ScMnC (space group #12) was studied in r2SCAN meta-GGA, where its magnetic moment per atom equals 0.00 μB/atom.
Within r2SCAN+rVV10, AgHgInBr4 (space group #12) is found to have a mean Bader charge on silver atoms of 0.39 e, a mean Bader charge on mercury atoms of 0.19 e, a mean Bader charge on indium atoms of 1.44 e and a mean Bader charge on bromine atoms of -0.50 e.
Within r2SCAN+rVV10, C12H24CdN10O10 (space group #2) is found to have a slope of E_g versus pressure of -120 meV/GPa, a computed volumetric deformation potential of the energy gap of 1.90 eV, a computed logarithmic volume derivative of the minimum direct bandgap of 1.94 eV and a bulk modulus B of 15.8 GPa.
Within r2SCAN meta-GGA, La4N2S3 (space group #15) is found to have a La 5d PDOS per atom integrated over occupied states of 1.7, an occupied La 5d band center relative to the valence band maximum of -2.37 eV, a La 4f PDOS per atom integrated over occupied states of 0.2, an occupied La 4f band center relative to the valence band maximum of -0.93 eV, a N 2p PDOS per atom integrated over occupied states of 3.8 and an occupied N 2p band center relative to the valence band maximum of -0.88 eV.
Within r2SCAN meta-GGA, La2Rh4AuSb3 (space group P-4m2) is found to have an Au 5d PDOS per atom integrated over occupied states of 9.6, an E_F-referenced center of mass of the occupied Au 5d partial DOS of -4.69 eV, a Sb 5s PDOS per atom integrated over occupied states of 1.5, an E_F-referenced center of mass of the occupied Sb 5s partial DOS of -10.26 eV, a Sb 5p PDOS per atom integrated over occupied states of 3.3 and an E_F-referenced center of mass of the occupied Sb 5p partial DOS of -3.82 eV.
Hf2MnPd (space group #225) was studied in r2SCAN meta-GGA, where its Hf-5d N(E_F) per eV per Hf atom equals 0.77, its Mn-3d N(E_F) per eV per Mn atom equals 0.98 and its Pd-4d N(E_F) per eV per Pd atom equals 0.59.
Within r2SCAN meta-GGA, Nb3Ir4Ga (space group #123) is found to have a Ga 4p PDOS per atom integrated over occupied states of 2.3 and an E_F-referenced center of mass of the occupied Ga 4p partial DOS of -4.97 eV.
Sc5Sb4Se (space group #71) was studied in r2SCAN meta-GGA, where its Sc-3d N(E_F) per eV per Sc atom equals 0.43, its Sb-5s N(E_F) per eV per Sb atom equals 0.002, its Sb-5p N(E_F) per eV per Sb atom equals 0.075 and its Se-4p N(E_F) per eV per Se atom equals 0.033.